DFT results

* GaHf₂C (P6₃/mmc, #194): r²SCAN volume 16.2 Å³/atom
* OsScGe (P6̄2m, #189): r²SCAN volume 16.1 Å³/atom